Simulation summary

CuGeO$_3$ in R-3, #148, neutral Vac$_\text{Ge}$ defect, under germanium-rich conditions; r²SCAN (remark: ends as Cu on Ge's site beside a vacancy of Cu); defect formation energy: 8.96 eV
CuZn$_2$AlS$_4$ in I-42m, #121, neutral Vac$_\text{Al}$ defect, under aluminum-rich conditions; r²SCAN (remark: ends as Cu on Al's site beside a vacancy of Cu); defect formation energy: 4.23 eV
SrSi2O5 in Cmce, neutral Si vacancy, site 8f at 0 0.01 0.64, Si-rich; r²SCAN; defect formation energy: 11.57 eV
ZrMoSi in Pnma, #62, neutral Vac$_\text{Zr}$ defect, under zirconium-rich conditions; r²SCAN (remark: ends as Mo on Zr's site, 3.4 Å from a vacancy of Mo); defect formation energy: 3.98 eV
Ca$_3$Ni$_3$Si$_2$ in Pnma, #62, neutral Vac$_\text{Ca}$ defect, Wyckoff 4c, x = 0.14, y = 0.25, z = 0.43, calcium-rich; r²SCAN; defect formation energy: 2.25 eV
TaNiGe in Pnma, #62, neutral Vac$_\text{Ge}$ defect, under germanium-rich conditions; r²SCAN (remark: ends as Ni on Ge's site, 4.4 Å from a vacancy of Ni); defect formation energy: 2.10 eV
Ag$_2$CdSiSe$_4$ in I-42m, #121, neutral Vac$_\text{Cd}$ defect, under cadmium-rich conditions; r²SCAN+rVV10 (remark: ends as Ag on Cd's site beside a vacancy of Ag); defect formation energy: 1.86 eV
diopside (CaMgSi$_2$O$_6$), neutral Vac$_\text{Mg}$ defect, under magnesium-rich conditions; r²SCAN (remark: ends as Ca on Mg's site beside a vacancy of Ca); defect formation energy: 10.62 eV
MgInAlSe$_4$ in I-4, #82, neutral Vac$_\text{In}$ defect, under indium-rich conditions; r²SCAN+rVV10 (remark: ends as Al on In's site beside a vacancy of Al); defect formation energy: 3.88 eV
Li$_4$Al$_3$Ge$_3$O$_{12}$I in P-43n, #218, neutral Vac$_\text{Ge}$ defect, under germanium-rich conditions; r²SCAN (remark: ends as another defect, in which one Li atom has moved into the empty site); defect formation energy: 10.38 eV
ScPdPtGa in F-43m, #216, neutral Vac$_\text{Ga}$ defect, under gallium-rich conditions; r²SCAN (remark: ends as Pd on Ga's site beside a vacancy of Pd); defect formation energy: 0.71 eV
CuInGeS$_4$ in I-4, #82, neutral Vac$_\text{In}$ defect, under indium-rich conditions; r²SCAN (remark: ends as Cu on In's site beside a vacancy of Cu); defect formation energy: 3.50 eV
BaGe$_2$O$_5$ in Cmce, #64, neutral Vac$_\text{Ge}$ defect, 8f (0, -0.0, 0.36), under germanium-rich growth conditions; r²SCAN; defect formation energy: 7.98 eV
stannite Cu$_2$ZnSiTe$_4$, neutral Vac$_\text{Si}$ defect, under silicon-rich conditions; r²SCAN+rVV10 (remark: ends as Cu on Si's site beside a vacancy of Cu); defect formation energy: 0.71 eV
LaRu2Ge2 in I4/mmm, neutral Ge vacancy, Ge-rich; r²SCAN; defect formation energy: 4.19 eV
Zr$_5$GeSb$_3$ in P6$_3$/mcm, #193, neutral Vac$_\text{Sb}$ defect, under antimony-rich conditions; r²SCAN (remark: ends as Ge on Sb's site beside a vacancy of Ge); defect formation energy: 1.21 eV
CuBSeS in Cc, neutral B vacancy, B-rich; r²SCAN (remark: ends as Cu on B's site, 4.7 Å from a vacancy of Cu); defect formation energy: 0.60 eV
CoFeRh$_4$S$_8$ in F-43m, #216, neutral Vac$_\text{Rh}$ defect, under rhodium-rich conditions; r²SCAN (remark: ends as Co on Rh's site beside a vacancy of Co); defect formation energy: 1.59 eV
CuAlCr$_4$Te$_8$ in F-43m, #216, neutral Vac$_\text{Cr}$ defect, under chromium-rich conditions; r²SCAN+rVV10 (remark: ends as Al on Cr's site, 4.7 Å from a vacancy of Al); defect formation energy: 1.45 eV
Pb$_{15}$TiO$_{17}$ in Pmm2, #25, neutral Vac$_\text{Ti}$ defect, under titanium-rich conditions; r²SCAN+rVV10 (remark: ends as Pb on Ti's site, 3.9 Å from a vacancy of Pb); defect formation energy: 11.73 eV
B2 NiAl in Pm-3m, neutral Al vacancy, Al-rich; r²SCAN (remark: ends as Ni on Al's site beside a vacancy of Ni); defect formation energy: 2.24 eV
Mo$_2$FeB$_2$ in P4/mbm, #127, neutral Vac$_\text{Mo}$ defect, under molybdenum-rich conditions; r²SCAN; defect formation energy: 3.18 eV
Ni3PdSi4 in P21/m, neutral Pd vacancy, Pd-rich; r²SCAN (remark: ends as Ni on Pd's site beside a vacancy of Ni); defect formation energy: 1.93 eV
NbCrP in Pnma, #62, neutral Vac$_\text{Nb}$ defect, under niobium-rich conditions; r²SCAN (remark: ends as Cr on Nb's site beside a vacancy of Cr); defect formation energy: 2.48 eV
chalcopyrite ZnSiAs$_2$, neutral Vac$_\text{Si}$ defect, under silicon-rich conditions; r²SCAN (remark: ends as As on Si's site beside a vacancy of As); defect formation energy: 2.73 eV
L11 PtCu in R-3m, neutral Pt vacancy, Pt-rich; r²SCAN (remark: ends as Cu on Pt's site beside a vacancy of Cu); defect formation energy: 1.33 eV
BaSr$_2$MgSi$_2$O$_8$ in P-3m1, #164, neutral Vac$_\text{Ba}$ defect, under barium-rich conditions; r²SCAN (remark: ends as Sr on Ba's site beside a vacancy of Sr); defect formation energy: 9.89 eV
PdIrTeO$_6$ in P-31c, #163, neutral Vac$_\text{Ir}$ defect, under iridium-rich conditions; r²SCAN (remark: ends as Pd on Ir's site beside a vacancy of Pd); defect formation energy: 2.34 eV
Pr$_3$Pd$_6$Sb$_5$ in Pmmn, #59, neutral Vac$_\text{Sb}$ defect, lattice site 2a (0.25 0.25 0.84), μ_Sb at the Sb-rich limit; r²SCAN (remark: ends as Pd on Sb's site, 4.0 Å from a vacancy of Pd); defect formation energy: 1.93 eV
RbNdP4O12 in C2/c, neutral Nd vacancy, Nd-rich; r²SCAN (remark: ends as Rb on Nd's site, 4.7 Å from a vacancy of Rb); defect formation energy: 17.75 eV
C14 MgCo2 in P63/mmc, neutral Mg vacancy, Mg-rich; r²SCAN (remark: ends as Co on Mg's site beside a vacancy of Co); defect formation energy: 1.93 eV
Pt$_2$Sc$_2$O$_7$ in Fd-3m, #227, neutral Vac$_\text{Pt}$ defect, under platinum-rich conditions; r²SCAN (remark: ends as Sc on Pt's site, 4.9 Å from a vacancy of Sc); defect formation energy: 5.92 eV